- Nb2S (space group C2/m): G₀W₀@r2SCAN hot-electron lifetime at 2 eV (G0W0) 7.7 fs, inelastic mean free path of electrons at 2 eV from one-shot GW 2.0 nm, inelastic mean free path of electrons at 5 eV from one-shot GW 0.5 nm, inelastic lifetime τ of 2 eV holes in the G0W0 approximation 5.9 fs, G0W0 hole inelastic mean free path at 2 eV 1.0 nm
- MoHfN2 (space group Pnma): G₀W₀@r2SCAN hot-electron lifetime at 2 eV (G0W0) 6.4 fs, inelastic mean free path of electrons at 2 eV from one-shot GW 1.7 nm, inelastic mean free path of electrons at 5 eV from one-shot GW 0.6 nm, inelastic lifetime τ of 2 eV holes in the G0W0 approximation 8.1 fs, G0W0 hole inelastic mean free path at 2 eV 2.1 nm
- GaNiV2 (space group Immm): G₀W₀@r2SCAN hot-electron lifetime at 2 eV (G0W0) 5.7 fs, inelastic mean free path of electrons at 2 eV from one-shot GW 1.46 nm, inelastic mean free path of electrons at 5 eV from one-shot GW 0.7 nm, inelastic lifetime τ of 2 eV holes in the G0W0 approximation 4.0 fs, G0W0 hole inelastic mean free path at 2 eV 0.6 nm
- auricupride (AuCu3): G₀W₀@r2SCAN hot-electron lifetime at 2 eV (G0W0) 14.0 fs, inelastic mean free path of electrons at 2 eV from one-shot GW 19.8 nm, inelastic mean free path of electrons at 5 eV from one-shot GW 3.36 nm, inelastic lifetime τ of 2 eV holes in the G0W0 approximation 20.7 fs, G0W0 hole inelastic mean free path at 2 eV 4.0 nm
- Pd4Au3Ga (space group P4/mmm), start: r²SCAN: G₀W₀@r2SCAN hot-electron lifetime at 2 eV (G0W0) 12.3 fs, inelastic mean free path of electrons at 2 eV from one-shot GW 14.2 nm, inelastic lifetime τ of 2 eV holes in the G0W0 approximation 5.2 fs, G0W0 hole inelastic mean free path at 2 eV 1.1 nm, inelastic mean free path of electrons at 5 eV from one-shot GW 2.4 nm
- δ-SnAu (space group P6_3/mmc): G₀W₀@r2SCAN hot-electron lifetime at 2 eV (G0W0) 11.6 fs, inelastic mean free path of electrons at 2 eV from one-shot GW 15.9 nm, inelastic mean free path of electrons at 5 eV from one-shot GW 2.3 nm, inelastic lifetime τ of 2 eV holes in the G0W0 approximation 10.4 fs, G0W0 hole inelastic mean free path at 2 eV 10.2 nm
- AlAg3 (space group Fm-3m): G₀W₀@r2SCAN hot-electron lifetime at 2 eV (G0W0) 21.9 fs, inelastic mean free path of electrons at 2 eV from one-shot GW 22.3 nm, inelastic mean free path of electrons at 5 eV from one-shot GW 4.23 nm, inelastic lifetime τ of 2 eV holes in the G0W0 approximation 12.7 fs, G0W0 hole inelastic mean free path at 2 eV 14.5 nm
- TlAu3Li6 (space group P2_1/m): G₀W₀@r2SCAN hot-electron lifetime at 2 eV (G0W0) 5.1 fs, inelastic mean free path of electrons at 2 eV from one-shot GW 4.0 nm, inelastic mean free path of electrons at 5 eV from one-shot GW 1.0 nm, inelastic lifetime τ of 2 eV holes in the G0W0 approximation 5.6 fs, G0W0 hole inelastic mean free path at 2 eV 2.6 nm
- Y2InSn3 (space group Cmmm): G₀W₀@r2SCAN hot-electron lifetime at 2 eV (G0W0) 13.7 fs, inelastic mean free path of electrons at 2 eV from one-shot GW 6.8 nm, inelastic mean free path of electrons at 5 eV from one-shot GW 1.0 nm, inelastic lifetime τ of 2 eV holes in the G0W0 approximation 7.4 fs, G0W0 hole inelastic mean free path at 2 eV 4.0 nm
- Al8CoHf2 (space group P4/mmm): G₀W₀@r2SCAN hot-electron lifetime at 2 eV (G0W0) 9.0 fs, inelastic mean free path of electrons at 2 eV from one-shot GW 4.3 nm, inelastic mean free path of electrons at 5 eV from one-shot GW 1.1 nm, inelastic lifetime τ of 2 eV holes in the G0W0 approximation 8.3 fs, G0W0 hole inelastic mean free path at 2 eV 2.6 nm
- InCu3 (space group P6_3/mmc): G₀W₀@r2SCAN hot-electron lifetime at 2 eV (G0W0) 13.8 fs, inelastic mean free path of electrons at 2 eV from one-shot GW 15.1 nm, inelastic mean free path of electrons at 5 eV from one-shot GW 4.2 nm, inelastic lifetime τ of 2 eV holes in the G0W0 approximation 19.2 fs, G0W0 hole inelastic mean free path at 2 eV 3.1 nm
- Hf2Se3 (space group Cc): G₀W₀@r2SCAN hot-electron lifetime at 2 eV (G0W0) 4.1 fs, inelastic mean free path of electrons at 2 eV from one-shot GW 0.8 nm, inelastic mean free path of electrons at 5 eV from one-shot GW 0.4 nm, inelastic lifetime τ of 2 eV holes in the G0W0 approximation 15.2 fs, G0W0 hole inelastic mean free path at 2 eV 5.7 nm